First-principles data

hydroxylated hexagonal La2O3(0001), with 10.0 OH per nm², C atom (in C3H7AlO; bonded to H, O and 2 C) of the adsorbed product of the step O-H* + O-AlMe(OiPr)* → (O)2Al(OiPr)* + CH4 (earlier: AlMe2(OiPr) monomer binds at O-H and loses Me as CH4), coverage 0.83 per nm² by r²SCAN ΔSCF on r²SCAN+rVV10 geometries (remark: not checked against measurements; one of several forms of this termination; the surface is metastable, as it has a lower form; the product may have lower forms) => initial-state part of the C 1s shift (relative to C bonded to H, O and 2 C in gaseous AlMe2(OiPr)) -0.45 eV
amorphous HfO<sub>2</sub>/amorphous SiO<sub>2</sub> heterostructure, Si atom (bonded to 4 O at 1.61 to 1.67 Å; 2.6 Å from the defect's centre; 0.2 Å into the amorphous HfO2 from the interface) at interstitial H (charge +1; 0.9 Å into the amorphous SiO2 from the interface) in a stack by HSE06 ΔSCF (remark: atoms' shifts narrowly missed their lab check; one small model of the interface; the frozen core made Si's shifts 12% too large in test molecules) => Si 2p BE shift vs. the same atom without the defect 0.39 eV
amorphous In-Ga-O with In:Ga = 1:1, In atom (neighbours O at 2.08, 2.16, 2.17, 2.17, 2.32 and 2.32 Å; nearest metal Ga at 3.02 Å; 3.78 Å from the defect) at interstitial H (charge +1; as a hydroxyl; nearest metals In at 2.4 Å, Ga at 2.4 Å, Ga at 2.5 Å, In at 2.6 Å and In at 3.8 Å) by LAK on r²SCAN geometries (remark: such values missed their lab check, which had only other elements; a learned potential made the glass) => C_Q(¹¹⁵In) -171 MHz, quadrupolar asymmetry parameter η<sub>Q</sub> 0.32
diamond (C), Sn at a substitutional site neighboring B at a substitutional site, charge 0, spin 1/2, about C3v symmetry, nucleus: C with 4 C at 1.52 to 1.55 Å, 5.47 Å from the atom with the most spin, mean of 3 alike by r²SCAN on HSE06 geometries (remark: in a test radical the isotropic part was over 25% off the all-electron value) => isotropic ¹³C hyperfine coupling constant 4.48 MHz, axial component b of the carbon-13 hyperfine tensor (A∥ = a + 2b) 0.91 MHz